Ti3Co2Al in P4/mmm was studied in MACE-MPA-0 (machine-learned potential), where its lowest optical phonon at the zone centre (negative if imaginary) equals 84.11 cm⁻¹. The Co_{Ni} defect in magnesium nickel phosphide Mg3Ni4P4 in C2/m, No. 12 (1-in-12 replacement) was studied in GGA-PBEsol, where its density of states within about 0.4 eV of the Fermi level equals 0.424 states/eV per atom. Within LDA, a (001) slab of WCr intermetallic in Imma, No. 74 (film 8.5 angstroms in thickness) is found to have a work function of 5.08 eV. Sc2ZrNiCu2Al3 in Amm2 was studied in r²SCAN, where its lattice constant a equals 3.741 Å, its lattice constant b equals 11.70 Å and its lattice constant c equals 6.699 Å. Within optB86b-vdW, the As_{Co} defect in TaCo2 intermetallic in Fd-3m, No. 227 (1-in-16 replacement) is found to have a density of states within about 0.4 eV of the Fermi level of 1.286 states/eV per atom, a net spin moment of the cell of 0.002 μB and a largest spin moment on one atom of 0.001 μB. Pb substituting for Sn in Nb6FeSn in Pm-3 (1 in 4) was studied in r²SCAN, where its spin polarisation near the Fermi level equals 19.49 %, its net spin moment of the cell equals 5.67 μB and its largest spin moment on one atom equals 2.692 μB. Within HSE, the (11-20) surface of Eu2O2S in P-3m1 (3.8 Å film) is found to have a net magnetic moment of 2.40 μB per atom. Within r²SCAN, the hafnium niobium carbide Hf2Nb7C6 in P1, No. 1 (remark: doubtful: it includes the strain energy of another functional's geometry) is found to have a formation energy of -0.78 eV per atom.